Simulation summary

LuTl2InCl6 [R3] was studied in DFT-HSE06, where its bulk modulus equals 15 GPa. AgNi2In [P6_3/mmc] was studied in SevenNet-0 (machine-learned potential), where its bulk modulus equals 112 GPa. MgScPtZn [F-43m] was studied in DFT (LDA), where its bulk modulus equals 117 GPa. Zr3NiAgCuAl3 [P-6] was studied in EAM (force field), where its bulk modulus equals 105 GPa. Within HSE12, VFeP [P6_3/mmc] is found to have a bulk modulus of 262 GPa. Cs2K2ZnBi2 [R-3m] was studied in SOGGA, where its bulk modulus equals 11 GPa. BaEu4Ca [P4/mmm] was studied in DFT-PBEsol, where its bulk modulus equals 15 GPa. Within PET-OMAD-S (machine-learned potential), Mg2CdZnS4 [I-42m] is found to have a bulk modulus of 62 GPa. Within rev-vdW-DF2, SnZnTe2 [R3m] is found to have a bulk modulus of 22 GPa. Within MACE-MPA-0 (machine-learned potential), PdNiSn4 [P4/mmm] is found to have a bulk modulus of 76 GPa. In7P6Sb [R3m] was studied in PET-OMAD-S (machine-learned potential), where its bulk modulus equals 60 GPa. Within DFT-PBEsol, TaW5Rh2 [P-4m2] is found to have a bulk modulus of 299 GPa.